Within HLE17, LaBi2O4I (P4/mmm) is found to have a computed energy band gap of 1.89 eV.

Within r2SCAN, BaSr3Mg2AsP3 (Cm) is found to have a m_h* (harmonic average over directions) of 0.553 m_0, an ω_max(Γ) of the simulation cell of 316.0 cm⁻¹ and an alloy formation enthalpy from the Cm parent compounds BaSr3Mg2As4 and BaSr3Mg2P4 of 1.259 meV per atom.

Within HSE06, Cs4SeTe (P4/mmm) is found to have a computed direct gap E_g,dir of 2.569 eV.

Ba6Te2S3Se (C2) was studied in PBEsol (remark: doubtful), where its CBM effective mass equals 0.40 m_0.